Crystal & Space group & Case & Method & Remark & Result \\
\hline
CH2CH2OH adsorbed on Ir(111) precovered with 7.8 CO per nm² & - & 1.03 nm² cell & rev-vdW-DF2 & the layer rearranges into a higher form than its reference, and a lower one may exist & q$_{ads}$ (Bader) -0.03 e; ΔWF on adsorption -0.56 eV; maximum harmonic vibrational wavenumber of the adsorbate 3587 cm^-1 \\
beta-N$_4$Si$_3$ & P6$_3$/m, No. 176 & iridium substituting for silicon (IrSi), charge -2, spin 1/2, about C1 symmetry, nucleus: N with 2 Si at 1.64 Å and 1 Ir at 2.14 Å, 2.14 Å from the atom with the most spin & PBEsol on HSE06 geometries & the ground state is unsure & isotropic hyperfine parameter A$_{iso}$ of ¹⁴N 29.4 MHz; ¹⁴N anisotropic hyperfine constant b (A∥ = a + 2b) 5.64 MHz; quadrupolar coupling constant C$_Q$ for nitrogen-14 -1.52 MHz; net spin within the atom's Voronoi cell 0.120 electrons \\
Mo(110) (clean) & - & band of the symmetric Mo-Cl stretch of Cl bonded to three Mo (mixed with the symmetric W-Cl stretch of Cl bonded to Mo and W; one mode per cell) at the reacting site before the step WCl4* → WCl3* + Cl* (earlier: WCl5 dissociates at its bond to Cl), in-plane cell area of 1.1 nm² & rev-vdW-DF2 & not checked against measurements & absolute IR intensity A per cell (E-field perpendicular to the surface) 2.0 km/mol \\
SiH$_2$Cl$_2$ adsorbate on the Si termination of NbSi$_2$(10$\bar{1}$2) with an existing CH$_3$O adlayer (7.8 CH$_3$O nm⁻²) & - & in-plane cell area 1.53 nm² & optB88-vdW//rev-vdW-DF2 & the same calculation in rev-vdW-DF2 missed its lab check on clean surfaces; the surface itself rearranges; an adsorbed state may be short-lived; it may split as it lands & ΔE$_{ads}$ (negative for stable adsorption) -0.40 eV \\